Simulation summary

clean ruthenium (0001) surface, triethylaluminium adsorbed on a full inhibitor layer of aniline (bound by aniline → C6H6N* + ½ H2; 1.9 per nm²), less one molecule per cell,, lateral cell area: 1.57 nm² / transition-state theory on r2SCAN+rVV10 (remark: not checked against measurements; with estimated vibrations) / activation energy of non-dissociative desorption at 250 °C (Arrhenius): 2.76 eV / log10 of the prefactor of molecular desorption in s⁻¹ at 250 °C: 19.9 / log10(k_des/s⁻¹) for molecular desorption at 150 °C: -13.0 / log10(k_des/s⁻¹) for molecular desorption at 250 °C: -6.7 / log10(k_des/s⁻¹) for molecular desorption at 350 °C: -2.4